Compound; Space group; System; Functional; Remark; Result; lab value
alarsite (aluminium arsenate); -; on the lattice of AlPO4; DFT (PBEsol); -; static k value 5.5; -
tetragonal AgO4I; I-42m; +1% biaxial strain in the (001) plane; GW (G₀W₀@PBE); -; calculated bandgap 1.71 eV; unstrained AgO4I (I41/a): band gap 1.69 eV (direct)
tetragonal GeBiSbTe4; I-4m2; -; DFT-LDA; -; E_f 0.01 eV atom⁻¹; -
MoSSe; -; sheet; GFN1-xTB (tight binding); -; average in-plane Young's modulus of the sheet 76.30 N/m; -
monoclinic TiZr2SSe5; Cm; at 4 GPa; GFN1-xTB (tight binding); doubtful: it relaxed to a cell whose proportions differ from the given one's by over 8%; average DOS within approximately ±0.2 eV of the Fermi level 0.727 states/eV per atom; -
trigonal MoWSeTe3; P3m1; -0.8% biaxial strain in the (0001) plane; rev-vdW-DF2; -; "strain energy 1.709 meV/atom; mean biaxial stress (tension positive) -1.372 GPa"; -
cubic mercuric sulfate; F-43m; -; TPSS; -; electron effective mass m* 0.44 m_0; -
hexagonal PbMgAg2; P6_3/mmc; -; MACE-MPA-0 (machine-learned potential); without LO-TO splitting; ω_max(Γ) 201 1/cm; -
pyrargyrite Ag3SbS3; R3c; -; HSE06@PBE; -; calculated minimum direct band gap 1.849 eV; -
tetragonal TaTiO4; P-4m2; at 16 GPa; r2SCAN meta-GGA; -; "average DOS within approximately ±0.2 eV of the Fermi level 0.459 states/eV per atom; degree of spin polarisation around E_F 80.77 %; maximum local spin moment 0.604 μB"; -
Al2PSb; R3m; at 6 GPa; r2SCAN meta-GGA; -; volume strain ε_V -7.248 %; -
monoclinic Cd3S2Se; C2/m; -1.2% biaxial strain in the (001) plane; PET-MAD-S 1.6 (machine-learned potential); -; "strain energy 2.545 meV/atom; mean biaxial stress (tension positive) -1.598 GPa"; -
La2Ge; P63/mmc; -; DFT (PBE); without LO-TO splitting; ω_max(Γ) 148 1/cm; -
tetragonal GaInCdSe4; I-4; -4.5% biaxial strain in the (110) plane, other dimensions held; r2SCAN meta-GGA; -; calculated minimum direct band gap 1.554 eV; -
hexagonal Ir3NdB2; P6/mmm; -; DFT (PBE); -; magnetization M 0.56 μB per atom; -
rhombohedral MoV2NbO6; R3; -; DFT (PBE); doubtful; calculated bandgap 0.00 eV; -